At the DFT-HSE06 level, ZnH₂ (zinc hydride) in I4̄2d, #122 shows a calculated minimum vertical gap between the valence and conduction bands of 5.69 eV. According to DFT-r2SCAN, Nb₂MoGe (niobium molybdenum germanide) in Ama2, #40 has a r2SCAN logarithmically averaged phonon energy ħω_log of 20.3 meV, a clean-limit London penetration depth (r2SCAN) of 110 nm, a coherence length ξ of the defect-free superconductor calculated with the r2SCAN functional of 216 nm, a relative spread of the superconducting gap Δk across the Fermi surface in r2SCAN of 47 % and a twice the first moment of the Eliashberg function α²F(ω) in r2SCAN of 230 meV². According to DFT-r2SCAN, Ti₂Nb₃Ga₃ intermetallic in I4/m, #87 has an average volume per atom of 17 Å^3/atom. According to DFT-r2SCAN, NaHf₂S₄ (sodium hafnium sulfide) in P2/m, #10 has a lowest plasma energy Ep over electric-field directions of 0.92 eV, a planar-surface αs of 67 %, a Q_LSP (−ε′/ε″) at 633 nm of 0.00, a reflectance at 633 nm of 13 %, a daylight transmittance at a film thickness of 10 nm of 90 % and a ΔR between polarizations at 633 nm of 8 points. At the r2SCAN+rVV10 level, Cs2Cu3Se3 in Cm shows an average volume per atom of 29 Å^3/atom. According to DFT-r2SCAN, SrHg₂Tl intermetallic in P4/mmm, #123 has a planar-surface αs of 20 %, a Q_LSP (−ε′/ε″) at 532 nm of 1.93, a reflectance at 532 nm of 77 %, a daylight transmittance at a film thickness of 10 nm of 45 % and a ΔR between polarizations at 532 nm of 1 points. At the DFT-r2SCAN level, ScTi₂N₂ (scandium titanium nitride) in Immm, #71 shows an electron-phonon resistivity at 300 K of 27 μΩ·cm. At the r2SCAN+rVV10 level, CsPa₂S₆ (cesium protactinium sulfide) in P4/mmm, #123 shows a formation energy from the elements of -1.5 eV/atom.